DFT results

Task: estimate the PBE+U result for V₅BO₉ [Cmc2₁, orthorhombic].
Answer: unit-cell parameter a 6.156 Å, b lattice parameter 16.02 Å and cell parameter along the c axis 8.361 Å

Task: estimate the DFT (PBEsol) result for SnSi₂Ge₃ [Imm2, orthorhombic] (ε_[010] = -1%, uniaxial).
Answer: atomic volume 23 A^3/atom

Task: estimate the MACE-MPA-0 (machine-learned potential) result for CdZnGeO₄ [Imma, orthorhombic].
Answer: atomic volume 12 A^3/atom

Task: estimate the DFT (PBEsol) result for Mg2LaTaO6 [R-3] (+1% biaxial strain in the (0001) plane).
Answer: lattice strain perpendicular to the (0001) planes -0.678 %

Q: What does DFT (PBEsol) give for BeZn₃S₄ [P3m1, trigonal]?
A: The calculated band gap is 2.6 eV.

Q: What does RPBE give for TaNbO5 [Pmn21] (+3% uniaxial strain along [001])?
A: The calculated band gap is 2.2 eV.

Q: What does SevenNet-0 (machine-learned potential) give for Sc₄LiPb [P-6m2, hexagonal]?
A: The atomic volume is 23 A^3/atom.

Task: estimate the DFT (PBE) result for YNbO4 [Cmmm] (at 1.5 GPa).
Answer: effective mass of electrons 0.86 m_0

Task: estimate the WC result for distrontium nitride (Sr₂N) [R-3m, rhombohedral] (ε_[0001] = +2.4%, uniaxial).
Answer: min. optical phonon freq. at Γ (imag. as negative) 106.5 cm-1

Q: What does SCAN give for NiZnInBi [P3m1, trigonal] ((0001)-plane biaxial strain: +1%)?
A: The near-Fermi-level density of states (DOS, window half-width ≈ 0.2 eV) is 0.376 states/eV per atom and the mean magnitude of the group velocity on the Fermi surface is 8.143 10⁵ m/s.

Q: What does DFT (PBEsol) give for MoAu₇ [Fm-3m, cubic]?
A: The atomic volume is 17 A^3/atom.

Task: estimate the PET-MAD-S 1.6 (machine-learned potential) result for Y₄PTe₃ [Pm-3m, cubic].
Answer: atomic volume 28 A^3/atom

Task: estimate the SevenNet-0 (machine-learned potential) result for Co₂Pt₂PdNi [C2/m, monoclinic] (remark: without LO-TO splitting).
Answer: highest-frequency Γ mode without LO–TO splitting 205 cm-1

Task: estimate the DFT (r2SCAN) result for CsSbP₂O₈ [P-3, trigonal].
Answer: calculated band gap 3.8 eV

Q: What does SevenNet-0 (machine-learned potential) give for NaLiBi2F12 [R-3m]?
A: The formation enthalpy is -2.1 eV/atom.

Task: estimate the PET-OMAD-S (machine-learned potential) result for ordered Sn₀.₂₅Si₀.₂₅Ge₀.₅ [P3m1, trigonal] (P3m1 ordering, 17% unlike pairs).
Answer: formation enthalpy 0.1 eV/atom